Formula, Space group, Case, Method, Remark, Result
ZrVSi2, "Pmmm, No. 47", lattice fixed to that of NbVSi2, DFT-PBEsol, -, average DOS within approximately ±0.2 eV of the Fermi level 0.642 states/eV per atom
PbAlGeH, "P3m1, No. 156", +3% [0001] uniaxial strain, PBE+SOC, -, average DOS within approximately ±0.2 eV of the Fermi level 0.144 states/eV per atom
TaGaAs, "C2, No. 5", -, DFT-PBEsol, -, average DOS within approximately ±0.2 eV of the Fermi level 0.429 states/eV per atom
cubic perovskite BaMoO3, Pm-3m, "+3% biaxial strain in the (110) plane, other dimensions held", PBE+SOC, -, average DOS within approximately ±0.2 eV of the Fermi level 0.415 states/eV per atom
Sn2VSe3Te3, "P3m1, No. 156", -, DFT-PBE, -, average DOS within approximately ±0.2 eV of the Fermi level 0.625 states/eV per atom; spin polarisation of the electronic states near the Fermi level 40.94 %; maximum local spin moment 1.509 μ_B
InBN2, P3m1, -, r2SCAN+rVV10, -, average DOS within approximately ±0.2 eV of the Fermi level 0.552 states/eV per atom; average Fermi velocity 3.155 10⁵ m/s
YMn2Ge2C, P4/mmm, +2.25% shear strain between [100] and [001], DFT-PBE, -, average DOS within approximately ±0.2 eV of the Fermi level 0.636 states/eV per atom; spin polarisation of the electronic states near the Fermi level -22.10 %; maximum local spin moment 0.632 μ_B; strain energy 1.758 meV atom⁻¹; shear stress τ 1.782 GPa
SrCaMn2Bi4, P4mm, -, DFT (LDA), not the ground state; doubtful, average DOS within approximately ±0.2 eV of the Fermi level 0.675 states/eV per atom
V2NbTa2C5, Cm, +1.2% shear strain between [100] and [010], DFT-PBE, -, average DOS within approximately ±0.2 eV of the Fermi level 0.369 states/eV per atom; strain energy 1.233 meV atom⁻¹; shear stress τ 2.885 GPa
In2NAs, "P3m1, No. 156", -, DFT-PBE, -, average DOS within approximately ±0.2 eV of the Fermi level 0.194 states/eV per atom
ZrMoCS, "P-6m2, No. 187", -, DFT-PBE, -, average DOS within approximately ±0.2 eV of the Fermi level 0.504 states/eV per atom
CsCl-type ScRu, -, "biaxial ε∥ = +3%, (111) plane", DFT-PBE, -, "average DOS within approximately ±0.2 eV of the Fermi level 0.969 states/eV per atom; average Fermi velocity 4.823 10⁵ m/s; strain energy 17.38 meV atom⁻¹; average in-plane normal stress (+ tensile, − compressive) 5.370 GPa"
RhCo, "P-6m2, No. 187", -, DFT-PBEsol, -, average DOS within approximately ±0.2 eV of the Fermi level 1.207 states/eV per atom; average Fermi velocity 3.395 10⁵ m/s; spin polarisation of the electronic states near the Fermi level -4.43 %; isotropic shear modulus μ (Hill approximation) 127.2 GPa; Young's modulus (Voigt–Reuss–Hill average) 325.2 GPa; elastic stiffness constant C11 440.2 GPa
ordered NiSi0.25Ge0.75, "Pm, No. 6", -2% [010] uniaxial strain, DFT-PBEsol, -, "average DOS within approximately ±0.2 eV of the Fermi level 0.276 states/eV per atom; strain energy 1.934 meV atom⁻¹; σ (uniaxial, tension positive) -2.073 GPa"
HfZr2CN2, "Imm2, No. 44", -, revPBE, -, average DOS within approximately ±0.2 eV of the Fermi level 0.276 states/eV per atom
Pb2AsF, Pmmn, -, DFT (LDA), doubtful, average DOS within approximately ±0.2 eV of the Fermi level 0.112 states/eV per atom